Computed values

Formula & Case & Functional & Remark & Isotropic component of the phosphorus-31 hyperfine tensor [MHz] & Anisotropic part of the ³¹P hyperfine tensor, (A∥ − a_iso)/2 [MHz] \\
\hline
4H-silicon carbide & vacancy–phosphorus defect pair (v_C–P_Si), 4H polytype, charge +2, spin 1/2, on the quasi-cubic site of C and the quasi-cubic site of Si, about C3v symmetry, nucleus: P with 3 C at 1.81 Å, part of the defect and with the most spin & r2SCAN on HSE06 geometries & the isotropic part lacks core polarization & 1090 & 144 \\
3C-gallium(III) phosphide & missing phosphorus atom, charge 0, spin 1/2, about Cs symmetry, nucleus: P with 4 Ga at 2.35 to 2.38 Å, 4.57 Å from the atom with the most spin, mean of 2 alike & r2SCAN on HSE06 geometries & this charge is never the stable one; the isotropic part lacks core polarization & 102 & 12.3 \\
ZB indium(III) phosphide & missing indium atom, charge 0, spin 1/2, about Cs symmetry, nucleus: P with 4 In at 2.54 to 2.62 Å, 6.15 Å from the atom with the most spin, mean of 2 alike & PBEsol on HSE06 geometries & a lower, rearranged state exists; the state is in doubt; the isotropic part lacks core polarization; in a test radical the isotropic part was over 25% off the all-electron value & 146 & 7.01 \\
α-quartz silicon dioxide & hydrogen–phosphorus defect pair (H_i–P_Si), charge +1, spin 1/2, about C1 symmetry, nucleus: P with 3 O at 1.51 to 1.55 Å, part of the defect and with the most spin & HSE & this charge is never the stable one; the isotropic part lacks core polarization & 2598 & 187 \\